formula & symmetry & theory & remark & ΔE$_{f}$ [eV atom⁻¹] \\
\hline
In$_{3}$Ga$_{2}$Sb$_{5}$ & C2 & PBE & doubtful: it includes the strain energy of another functional's geometry & -0.1 \\
Sn$_{4}$S$_{2}$TeSe$_{5}$ & Pm & LAK & doubtful: it includes the strain energy of another functional's geometry & -0.3 \\
Sc2AlIn3N6 & C2/m & SevenNet-l3i5 (machine-learned potential) & - & -0.7 \\
Sn$_{2}$GeSi$_{21}$ & Cm & SCAN & doubtful: it includes the strain energy of another functional's geometry & 0.1 \\